Simulation summary

Calculations on γ-Si3N4 (Fd-3m) with DFT (PBEsol) yield an E − E(P31c) of 77.68 meV/atom.
With PET-MAD-S 1.6+D3(BJ) (machine-learned potential), we obtain for Ge3N4 (I-43d, cubic) an E − E(P31c) of 51.11 meV/atom.